Simulation summary

## zinc-blende manganese mononitride
DFT-LDA results
electronic density of states near the Fermi level (within about 0.4 eV): 0.916 states/eV per atom

## Co$_2$Ni$_2$PdPt$_3$ in Amm2
rVV10 results
electronic density of states near the Fermi level (within about 0.4 eV): 1.290 states/eV per atom
degree of spin polarisation around E$_F$: -49.43 %
maximum site-projected spin moment: 1.863 μ_B

## MoN$_4$Nb$_2$Ti in P$\bar{3}$m1, C$_\text{N}$ (next to 3 Mo and 3 Nb), 25% C substitution
DFT (PBE) results
electronic density of states near the Fermi level (within about 0.4 eV): 0.458 states/eV per atom

## Ba$_2$CuHgO$_4$ in P4/mmm, Cs$_\text{Ba}$, substitution level 1/8
DFT (PBEsol) results
electronic density of states near the Fermi level (within about 0.4 eV): 0.158 states/eV per atom

## C$_4$Hf$_2$TiW in C2/m
DFT (r2SCAN) results
electronic density of states near the Fermi level (within about 0.4 eV): 0.285 states/eV per atom

## HfPtSe3Te in P3m1, under -1% of biaxial strain in the (0001) plane
optB88-vdW results
electronic density of states near the Fermi level (within about 0.4 eV): 0.221 states/eV per atom

## hcp iridium
DFT (PBEsol) results
electronic density of states near the Fermi level (within about 0.4 eV): 1.146 states/eV per atom

## Cr$_3$Mo$_3$Si$_2$ in R32
DFT (PBE) results
electronic density of states near the Fermi level (within about 0.4 eV): 0.657 states/eV per atom
energy relative to the composition-weighted average of Cr$_3$Si and Mo$_3$Si in their Pm$\bar{3}$n forms: 40.63 meV atom⁻¹